First-principles data

According to r2SCAN+D3(BJ)+SOC, ordered Hf0.5Ti0.5S0.5Se1.5 [P3m1] has a density of states N(E) averaged over approximately EF ± 0.4 eV of 0.255 states/eV per atom.

At the HSE06 hybrid DFT level, the (10-10) facet of 4H-carborundum [P6_3mc] (8.0 Å film, hydrogen-capped) shows a calculated smallest valence-to-conduction band gap at the same k-point of 3.815 eV. Experiment gives bulk SiC (3C, F-43m) a smallest direct gap of 6.0 eV (298 K).

At the DFT (PBEsol) level, the (10-10) facet of Cu3Sn [P6_3/mmc] (4.8 Å film) shows a specific surface energy of 0.9 J/m2.

According to HSE06 hybrid DFT, the point defect N_C (next to 3 Mn and 3 Ti) in MnTi3C2As2 [P3m1] (1 in 8) has a density of states N(E) averaged over approximately EF ± 0.4 eV of 0.285 states/eV per atom, a spin polarization ratio near the Fermi energy of -24.40 %, a total spin magnetic moment of the cell of 8.745 Bohr magnetons and a largest on-site spin moment of 3.115 Bohr magnetons.

According to WC, the (001) facet of YZr4N4 [I4/m] (6.8 Å film) (remark: doubtful: it includes the strain energy of another functional's geometry) has a specific surface energy of 1.7 J/m2.

According to r2SCAN meta-GGA, La3PSe2 [P-3m1] has an a-axis lattice constant of 4.301 Å and a lattice parameter c of 10.59 Å.

At the DFT (PBEsol) level, the point defect Ag_V in D022 vanadium trialuminide (1 in 9) shows a ΔE_sub of 1.8 eV.

At the WC level, the (110) facet of AuSn [Pnma] (9.9 Å film) shows a workfunction of 4.3 eV.

At the r2SCAN meta-GGA level, the (11-20) surface of MoZnInF6 [P312] (11.0 Å film) shows a largest on-site spin moment of 1.958 Bohr magnetons.

According to r2SCAN meta-GGA, the (10-10) facet of Sc6PdSi2 [P-62m] (18.9 Å film) has a calculated E_gap of 0.0 eV.

At the HSE06 hybrid DFT level, the (110) facet of Sc4Ru3Si [P4/mmm] (11.4 Å film) shows a workfunction of 4.1 eV.

At the DFT-LDA level, the (100) facet of Ag2SnS2Se [Cmc2_1] (12.2 Å film) shows a calculated E_gap of 0.8 eV.

According to SCAN+rVV10, the point defect Co_Cu (site 1 of 2) in La3Cu2BiO8 [P4mm] (1 in 4) (remark: doubtful) has a spin polarization ratio near the Fermi energy of -10.63 % and a total spin magnetic moment of the cell of 1.601 Bohr magnetons.

At the r2SCAN meta-GGA level, LiAg3Pb4Te4F4 [I-42m] shows a direction-averaged hole mass mh (harmonic mean) of 0.415 mₑ and an enthalpy of mixing ΔH_mix from the P4/nmm end members AgPbTeF and LiPbTeF of -0.937 meV/atom.

According to HSE06 hybrid DFT, CaAg2In5 [Immm] has a density of states N(E) averaged over approximately EF ± 0.4 eV of 0.275 states/eV per atom.

According to DFT (PBEsol), RhMn3Te8 [R-3m] has a calculated E_gap of 0.0 eV.